gallium bismuth indium sulfide GaBiIn$_2$S$_6$ (Cm) by r2SCAN+D3(BJ) (remark: doubtful: the cell and its end members may not have kept one structure) → mixing enthalpy with respect to Cmc21 BiInS$_3$ and Cmc21 GaInS$_3$ 84.44 meV per atom